First-principles data

With DFT-PBEsol, we obtain for a (111) slab of bcc Fe in Im-3m (8.1 Å thick film) (remark: doubtful) a density of electronic states g(E) within roughly 0.2 eV on either side of the Fermi level of 1.185 states/eV per atom.

Calculations on a neutral In vacancy (site 2 of 2) in In2Al2BAs5 in P1 (30-atom cell, from the pure elements) with optB88-vdW (remark: doubtful: it includes the strain energy of another functional's geometry) yield a defect formation energy of 1.98 eV.

Calculations on a (10-11) slab of trigonal Te (16.0 Å thick film) with WC yield a work function of 4.55 eV. As measured, Te (P3121) has a work function of 4.73 eV (thermal work function).

Calculations on a (110) slab of ScInN2 in P4/mmm (6.9 Å thick film) with r2SCAN+SOC yield a CBM depth below vacuum of 3.87 eV.

With DFT-PBEsol, we obtain for ZrTiO4 in P2/c a cell length a of 5.476 Å, a lattice parameter b of 5.493 Å, a lattice constant c of 5.755 Å, a D_calc of 4.407 g/cm^3, a nearest-neighbor distance averaged over all atoms of 1.947 Å and a lattice angle β of the conventional cell of 117.9 °. Experimentally, ZrTiO4 (orthorhombic, Pbcn) has a density of 5.06 g/cm³.

Calculations on a neutral lanthanum-on-palladium antisite (La_Pd) in La2PdCuSb4 in P-4m2 (32-atom host supercell) with DFT-PBEsol yield a density of electronic states g(E) within roughly 0.4 eV on either side of the Fermi level of 0.410 states/eV per atom.

Calculations on a (10-10) slab of wurtzite AlAs in P63mc (10.4 Å thick film) with PBEsol+D3(BJ) (remark: doubtful: it includes the strain energy of another functional's geometry) yield a surface energy σ of 0.99 J m⁻².

With DFT (LDA), we obtain for LaYAl2O6 in R32 a formation enthalpy of -3.66 eV atom⁻¹.